Computed values

When an As-for-S substitution (next to 1 Hf and 2 Zr) in a sheet of HfZrTaS$_{6}$ (1 in 18) is calculated with BEEF-vdW (remark: doubtful), the density of states within about 0.4 eV of the Fermi level is 0.326 states/eV per atom.
When Zr$_{2}$Zn$_{3}$Ga$_{3}$ (Pmmm, no. 47) is calculated with OFR2, the density of states within about 0.4 eV of the Fermi level is 0.259 states/eV per atom.